First-principles data

InGaZnO4 (amorphous, quench rate = 270 K/ps), In atom (bonded to 4 O at 2.02 to 2.13 Å), pristine structure from quench run 1; DFT-r2SCAN (remark: such values missed their lab check, which had only other elements; a learned potential made the glass); C_Q(¹¹⁵In): -202 MHz; quadrupolar asymmetry parameter ηQ: 0.64